First-principles data

AgCuAl$_2$ intermetallic [R3m] by PET-OMat-S (machine-learned potential) => shear modulus (Hill average) 25.22 GPa, Young's modulus (Hill average) 69.74 GPa, elastic constant C11 128.6 GPa, elastic constant C12 85.20 GPa, elastic constant C13 67.72 GPa, elastic constant C33 200.1 GPa
CuGa$_2$LiS$_2$Se$_2$ [C2] by HSE => density 4.309 g/cm³, mean distance to the nearest neighbour 2.346 Å, lattice constant a 12.59 Å, lattice constant b 5.393 Å, lattice constant c 5.396 Å, β of the conventional cell 114.7 °
Ti$_4$NbCo intermetallic [P4/mmm] by HSE => net moment 0.19 μB/atom
scandium oxide ScO$_2$ [P$\bar{1}$] by r²SCAN => density 3.893 g/cm³, mean distance to the nearest neighbour 1.906 Å, lattice constant a 3.476 Å, lattice constant b 5.247 Å, lattice constant c 6.074 Å, mean distance from the Sc site to its first shell of neighbours 2.225 Å
BaFLaS$_2$ [P4/nmm], -1% isotropic strain within the (100) plane by HSE => volume 25.8 Å³/atom
yttrium cobalt ruthenium phosphide Y$_2$CoRu$_3$P$_4$ [C222], +2% isotropic strain within the (001) plane by GGA-PBEsol (remark: without LO-TO splitting) => top optical phonon 408 cm-1
Ni$_3$InSn$_2$ intermetallic [P6/mmm], +3% isotropic strain within the (0001) plane by GGA-PBEsol => volume 17.5 Å³/atom
LaIrSiC [P4/nmm] by HSEsol => density of states within about 0.2 eV of the Fermi level 0.113 states/eV per atom
tantalum niobium carbide Ta$_2$Nb$_4$C$_3$ [P$\bar{3}$m1] by r²SCAN => volume 14.0 Å³/atom
Mg$_5$OSe$_4$ [I$\bar{4}$m2] by HSE (remark: without LO-TO splitting) => top optical phonon 426 cm-1
Al$_5$Ge$_3$Sr$_2$ [P$\bar{4}$m2] by r²SCAN => resistivity from phonons at 300 K (in the basal plane) 26.05 μΩ cm, resistivity from phonons at 300 K (along c) 202.2 μΩ cm, electron-phonon coupling constant λ 0.779, electrons' mean free path at 300 K 4.516 nm
GeLaRuSi$_2$ [Fmm2] by HSE => calculated band gap 0.00 eV